First-principles data

PdNbSe [P213], on the lattice of PdSbSe | rSCAN | average DOS within approximately ±0.4 eV of the Fermi level 1.065 states/eV per atom
Al8N2P4SbAs [Fmm2], uniaxial strain ∥ [001]: +4.5% | DFT-PBEsol | average DOS within approximately ±0.4 eV of the Fermi level 0.100 states/eV per atom | elastic strain energy 7.413 meV atom⁻¹ | σ (uniaxial, tension positive) 2.935 GPa